Calculated properties

According to HSE06, the Y_Zr-W_Hf associate in HZO (Pc, No. 7) (alloy with ordered site occupancies, energetically preferred defect structure taken separately for each charge) (remark: not checked against measurements) has a (+/0) thermodynamic transition level above the valence band edge of 3.19 eV, a pressure coefficient of the (+1/0) transition level relative to the valence band maximum of -4 meV/GPa and a pressure dependence of the (+1/0) level depth below EC, d(EC − ET)/dP of 15 meV/GPa.

According to r²SCAN, Hg_Sn in rutile tin dioxide (most stable geometry for each charge state) (remark: not checked against measurements) has a (0/−) thermodynamic transition level above the valence band edge of 0.96 eV, a pressure coefficient of the (0/-1) transition level relative to the valence band maximum of 18 meV/GPa and a pressure dependence of the (0/-1) level depth below EC, d(EC − ET)/dP of 35 meV/GPa.

According to DD-r2SCAN, the Si_Ga-Fe_Ga associate in gallium nitride (most stable geometry for each charge state) (remark: not checked against measurements) has a (+/0) thermodynamic transition level above the valence band edge of 2.54 eV, a pressure coefficient of the (+1/0) transition level relative to the valence band maximum of 8 meV/GPa and a pressure dependence of the (+1/0) level depth below EC, d(EC − ET)/dP of 29 meV/GPa.

According to DD-PBE0 on r2SCAN geometries, an extra Rh atom in amorphous SiO2 with one OH group to six Si (mean over cells' lowest sites) (remark: not checked against measurements; the glass is a bond-switching model) has a (3+/2+) thermodynamic transition level above the valence band edge of 0.69 eV, a (2+/+) thermodynamic transition level above the valence band edge of 3.72 eV, a (+/0) thermodynamic transition level above the valence band edge of 6.69 eV and a (0/−) thermodynamic transition level above the valence band edge of 7.95 eV.

According to G0W0 from r2SCAN + r2SCAN relaxation energies, Ir_Si in zircon (ZrSiO₄) (remark: spin-orbit coupling matters here, and is left out; less sure for a partly filled d or f shell; an unsure finite-size correction; the host's gap may be too narrow; not converged with the cell's size; not checked against measurements) has a (4−/5−) thermodynamic transition level above the valence band edge of 6.17 eV.

According to HSE06, Mg on Hf's site next to Ta on Hf's site in monoclinic HfO2 (P21/c) (in its lowest form at each charge) (remark: the pair may not be bound; not checked against measurements) has a (2−/3−) thermodynamic transition level above the valence band edge of 5.63 eV, a pressure coefficient of the (-2/-3) transition level relative to the valence band maximum of 25 meV/GPa and a pressure dependence of the (-2/-3) level depth below EC, d(EC − ET)/dP of -25 meV/GPa.

According to DD-RSH-CAM, Co on Ta's site in B-Ta2O5 (C2/c) (remark: less sure for a partly filled d or f shell; this method missed its lab check) has a (2+/−) thermodynamic transition level above the valence band edge of 1.91 eV, a (2+/−) thermodynamic transition level below the conduction band edge of 3.74 eV, a (−/2−) thermodynamic transition level above the valence band edge of 2.14 eV, a (−/2−) thermodynamic transition level below the conduction band edge of 3.50 eV, a (2−/3−) thermodynamic transition level above the valence band edge of 3.08 eV and a (2−/3−) thermodynamic transition level below the conduction band edge of 2.57 eV.

At the r2SCAN+rVV10 with HSE06 band edges level, Ir on Al's site in In3AlAs4 (P-43m) (an ordered alloy) (remark: spin-orbit coupling matters here, and is left out; less sure for a partly filled d or f shell; a charge may not be stable) shows a (0/−) thermodynamic transition level above the valence band edge of 0.95 eV and a (0/−) thermodynamic transition level below the conduction band edge of 0.09 eV.

At the HSE06 level, Pd_Sc in cubic scandium oxide (Ia3̄, No. 206) (substitutional site 8a, coordination number 6 with O ligands, mean bond length at the site 2.12 Å) (remark: less sure for a partly filled d or f shell; the host's gap may be too narrow) shows a (2−/3−) thermodynamic transition level above the valence band edge of 4.60 eV and a (2−/3−) thermodynamic transition level below the conduction band edge of 1.11 eV.

According to r2SCAN with HSE06 band edges, interstitial Pt in InAl3As4 (P-43m) (an ordered alloy) (remark: a lower state may be missing; spin-orbit coupling matters here, and is left out; less sure for a partly filled d or f shell) has a (+/0) thermodynamic transition level above the valence band edge of 0.46 eV and a (+/0) thermodynamic transition level below the conduction band edge of 1.69 eV.

At the r2SCAN with HSE06 band edges + a hydrogenic model with r2SCAN's band mass level, Er_Zn in MgZn₃Se₄ (P4̄3m, No. 215) (alloy with ordered site occupancies) (remark: the host's gap may be too narrow; this method missed its lab check; 4f levels left out) shows a (+/0) thermodynamic transition level above the valence band edge of 2.61 eV and a (+/0) thermodynamic transition level below the conduction band edge of 0.03 eV.

According to DD-r2SCAN, the V_Ga-Ca_Ga associate in beta-gallium oxide (at Ga sites with 4 O neighbors (average 1.84 Å) and 6 O neighbors (average 2.00 Å), spin moment 1 μB in the -1 charge state and 0 μB in the -2 charge state) (remark: one charge is never the lowest (negative U)) has a (−/2−) thermodynamic transition level above the valence band edge of 3.23 eV and a (−/2−) thermodynamic transition level below the conduction band edge of 2.31 eV.